Simulation summary

| Compound | Symmetry | Case | Functional | Remark | Result |
|---|---|---|---|---|---|
| CoMn3Nb2 | P63/mmc, no. 194 | - | DFT (r2SCAN) | - | magnetic moment 0.00 μ_B/atom |
| CoB | Pnma, no. 62 | wavelength: 633, thickness: 10 | DFT (PBEsol) | only rough, in a semimetal | Ep,mid/Ep,max of the three principal plasma energies 0.97 |
| ScTaP2O12S | Cc, no. 9 | (100) face | DFT (r2SCAN) | may be polar | surface energy 0.99 J/m^2 |
| LaCdGa | C2/m | - | DFT (r2SCAN) | - | formation energy from the elements -0.58 eV per atom |
| GaZnAsTe | R3m, no. 160 | - | HSE06+D3 | - | formation energy from the elements -0.42 eV per atom |
| SnV3O9 | P-1 | - | r2SCAN+U | - | elastic shear modulus 34 GPa; elastic modulus 79 GPa |
| cubic BaSnO3 | Pm-3m | (211) surface | r2SCAN+rVV10 | - | surface energy 1.65 J/m^2 |
| OsCe2Si3 | Fmmm, no. 69 | - | DFT (r2SCAN) | - | formation energy from the elements -0.71 eV per atom |
| Ca2GaSbN4 | Pmn21 | - | hybrid DFT (HSE06) | - | calculated minimum direct band gap 2.15 eV |
| RhAs2 | P21/c, no. 14 | - | Boltzmann equation in r2SCAN | - | off-diagonal fraction κOD/κL at 300 K (BTE, r2SCAN) 0.00 %; lattice thermal conductivity anisotropy κ_max/κ_min at 300 K (r2SCAN) 1.21; lattice thermal conductivity along the least conductive direction at 300 K (r2SCAN) 25.18 W/m-K; mean phonon Γ/ω (r2SCAN, 300 K) 0.2 %; r2SCAN BTE lattice thermal conductivity at 300 K, averaged over x, y and z 28.55 W/m-K |
| Ga2Te5 | C2/m | - | r2SCAN with independent particles and HSE06's gap | - | spread in the absorption edge across light polarizations 0.26 eV; IPA optical dielectric constant 13.94; theoretical maximum solar cell efficiency for a film 500 nm thick 14.8 %; optical absorption coefficient α at 589 nm 30.18 per μm |
| Cu3Pt2Tb | P6/mmm, no. 191 | - | DFT (r2SCAN) | - | D_calc 12.84 g/cm^3; decomposition energy (negative if stable) 20 meV atom⁻¹; density of states at the Fermi energy 0.24 per eV per atom |
| SnPu2 | P63/mmc, no. 194 | - | DFT (r2SCAN) | - | volume per atom 27.7 Å3/atom |
| BiHg8 | P-1, no. 2 | (110) face | r2SCAN+rVV10 | - | surface energy 0.49 J/m^2 |
| TiP3O9 | Cc, no. 9 | - | hybrid DFT (HSE06) | - | calculated band-gap energy 3.10 eV |
| ScO | Pmmn, no. 59 | - | DFT (r2SCAN) | - | formation energy from the elements -3.14 eV per atom |
| RbO3 | P21, no. 4 | - | r2SCAN+rVV10 | - | D_calc 3.28 g/cm^3; decomposition energy (negative if stable) 43 meV atom⁻¹; E_coh 3.03 eV per atom |
| Sn3GaCa4 | Pmm2, no. 25 | - | r2SCAN+rVV10 | - | magnetic moment 0.00 μ_B/atom |
| Ga3Pd2Pr | P6/mmm, no. 191 | (11-21) face | DFT (r2SCAN) | - | E_vac − EF 3.98 eV |
| ZnMgS2 | P-4m2, no. 115 | - | perturbation theory (r2SCAN) | - | ε∞ used in AMSET 4.5 |
| Co5Ge | Cmmm | - | r2SCAN+DMFT at 600 K with a fixed double counting | - | visible light transmittance of a 10 nm metal film (DMFT) 23 %; paramagnetic gap from the DMFT optics calculation 0.0 eV; DMFT optical conductivity integrated up to 0.5 eV, normalized to the band-structure value 98 %; α(5000 nm) from DMFT 34.1 per μm; 5000 nm optical reflectivity within DMFT 87 %; DMFT solar absorptance of a flat surface 32.9 % |
| GaIn3P4 | P-43m, no. 215 | - | DFT (r2SCAN) | - | r2SCAN Boltzmann-transport lattice thermal conductivity κl along the best-conducting direction at 300 K 48.95 W/m-K |
| LuHfN2 | R-3m | - | Meep, on r2SCAN | - | wire-grid polarizer extinction ratio at 365 nm 6.0 dB; WGP transmission T (λ = 365 nm) 78 % |
| rhombohedral Al4C3 | R-3m, no. 166 | - | fully quasi-harmonic phonons in HSE06 (with r2SCAN's k-mesh correction) | - | average linear thermal expansion coefficient at 300 K (HSE06, full QHA) 5.7 ppm/K |